amorphous InGaZnO$_4$, Ga atom (bonded to 5 O at 1.84 to 2.08 Å), defect-free, quenched sample 6
functional: r²SCAN
remark: such values missed their lab check; a learned potential made the glass
quadrupole coupling C_Q of ⁷¹Ga: 13.8 MHz
field-gradient asymmetry η: 0.51